At the HISS level, a complex of a vacancy on the O sublattice and H at an interstitial site in ZrHfO4 (No. 7) (on the O site with 2 Hf + 2 Zr neighbours at a mean 2.19 Å, net spin 0 μB at charge -1 and 1 μB at charge -2, in a metastable form at charge -2) (remark: from an extrapolated curve; such values missed their lab check) shows a structural relaxation energy of the q = -2 state from the atomic positions of the q = -1 state of 0.79 eV and a Huang–Rhys S of the final charge state -2 after a vertical transition at the geometry of charge state -1 of 20.
At the DD-r2SCAN level, a complex of Cd on the Ga site and a vacancy on the Ga sublattice in wurtzite GaN (No. 186) (net spin 0 μB at charge 0 and 1 μB at charge -1, in a metastable form at charge -1) (remark: the same atoms are lower as another defect; a lower electronic state was found; such values missed their lab check) shows a structural relaxation energy of the q = 0 state from the atomic positions of the q = -1 state of 1.02 eV, a Huang–Rhys S of the final charge state 0 after a vertical transition at the geometry of charge state -1 of 30, an effective phonon frequency ħΩ for charge state 0 in the 0/-1 configuration coordinate diagram of 31 meV, a structural relaxation energy of the q = -1 state from the atomic positions of the q = 0 state of 1.01 eV, a Huang–Rhys S of the final charge state -1 after a vertical transition at the geometry of charge state 0 of 32 and an effective phonon frequency ħΩ for charge state -1 in the 0/-1 configuration coordinate diagram of 29 meV.
At the DD-r2SCAN level, interstitial P in zinc-blende InP (F-43m) (net spin 1 μB at charge 0 and 0 μB at charge -1) (remark: such values missed their lab check) shows a structural relaxation energy of the q = 0 state from the atomic positions of the q = -1 state of 0.33 eV, a Huang–Rhys S of the final charge state 0 after a vertical transition at the geometry of charge state -1 of 39, an effective phonon frequency ħΩ for charge state 0 in the 0/-1 configuration coordinate diagram of 8 meV, a structural relaxation energy of the q = -1 state from the atomic positions of the q = 0 state of 0.32 eV, a Huang–Rhys S of the final charge state -1 after a vertical transition at the geometry of charge state 0 of 25 and an effective phonon frequency ħΩ for charge state -1 in the 0/-1 configuration coordinate diagram of 12 meV.
According to HISS, interstitial N in wurtzite AlN (net spin 1 μB at charge +2 and 2 μB at charge +1) (remark: such values missed their lab check) has a structural relaxation energy of the q = +2 state from the atomic positions of the q = +1 state of 1.24 eV, a Huang–Rhys S of the final charge state +2 after a vertical transition at the geometry of charge state +1 of 33, an effective phonon frequency ħΩ for charge state +2 in the +2/+1 configuration coordinate diagram of 33 meV, a structural relaxation energy of the q = +1 state from the atomic positions of the q = +2 state of 1.86 eV, a Huang–Rhys S of the final charge state +1 after a vertical transition at the geometry of charge state +2 of 28 and an effective phonon frequency ħΩ for charge state +1 in the +2/+1 configuration coordinate diagram of 64 meV.
At the HISS level, C on the Si site in beta-Si3N4 (net spin 0 μB at charge 0 and 1 μB at charge -1) (remark: one charge is never the lowest (negative U); such values missed their lab check) shows a structural relaxation energy of the q = 0 state from the atomic positions of the q = -1 state of 1.81 eV, a Huang–Rhys S of the final charge state 0 after a vertical transition at the geometry of charge state -1 of 22, an effective phonon frequency ħΩ for charge state 0 in the 0/-1 configuration coordinate diagram of 78 meV, a structural relaxation energy of the q = -1 state from the atomic positions of the q = 0 state of 2.04 eV, a Huang–Rhys S of the final charge state -1 after a vertical transition at the geometry of charge state 0 of 43 and an effective phonon frequency ħΩ for charge state -1 in the 0/-1 configuration coordinate diagram of 44 meV.
According to HISS, C on La's site in hexagonal La2O3 (P-3m1) (net spin 2 μB at charge +3 and 1 μB at charge +2) (remark: the same atoms are lower as another defect; such values missed their lab check) has a structural relaxation energy of the q = +3 state from the atomic positions of the q = +2 state of 1.19 eV, a Huang–Rhys S of the final charge state +3 after a vertical transition at the geometry of charge state +2 of 43, an effective phonon frequency ħΩ for charge state +3 in the +3/+2 configuration coordinate diagram of 23 meV, a structural relaxation energy of the q = +2 state from the atomic positions of the q = +3 state of 1.30 eV, a Huang–Rhys S of the final charge state +2 after a vertical transition at the geometry of charge state +3 of 43 and an effective phonon frequency ħΩ for charge state +2 in the +3/+2 configuration coordinate diagram of 26 meV.
At the HISS level, Ni on the Hf site in zircon-type HfSiO4 (net spin 3 μB at charge -1 and 2 μB at charge -2) (remark: such values missed their lab check) shows a structural relaxation energy of the q = -1 state from the atomic positions of the q = -2 state of 0.93 eV, a Huang–Rhys S of the final charge state -1 after a vertical transition at the geometry of charge state -2 of 16, an effective phonon frequency ħΩ for charge state -1 in the -1/-2 configuration coordinate diagram of 49 meV, a structural relaxation energy of the q = -2 state from the atomic positions of the q = -1 state of 0.95 eV, a Huang–Rhys S of the final charge state -2 after a vertical transition at the geometry of charge state -1 of 17 and an effective phonon frequency ħΩ for charge state -2 in the -1/-2 configuration coordinate diagram of 48 meV.
At the r2SCAN meta-GGA level, Sb on the Ga site in zinc blende GaP (No. 216) (net spin 1 μB at charge +1 and 0 μB at charge 0) (remark: such values missed their lab check) shows a structural relaxation energy of the q = +1 state from the atomic positions of the q = 0 state of 0.26 eV, a Huang–Rhys S of the final charge state +1 after a vertical transition at the geometry of charge state 0 of 25, an effective phonon frequency ħΩ for charge state +1 in the +1/0 configuration coordinate diagram of 9 meV, a structural relaxation energy of the q = 0 state from the atomic positions of the q = +1 state of 0.20 eV, a Huang–Rhys S of the final charge state 0 after a vertical transition at the geometry of charge state +1 of 16 and an effective phonon frequency ħΩ for charge state 0 in the +1/0 configuration coordinate diagram of 12 meV.